Mn2GeI6 (P-31m), sheet, 2 layers
functional: rVV10
remark: not the ground state
max. atomic spin moment ms: 4.518 μB

V3GaO8 (P1), P replacing O (site 6 of 8), on 1 of 24 sublattice sites
functional: DFT (r2SCAN)
remark: doubtful: the cells may differ in a second way, such as a distortion that only some of them made, so their differences needn't come from the stated change
max. atomic spin moment ms: 1.083 μB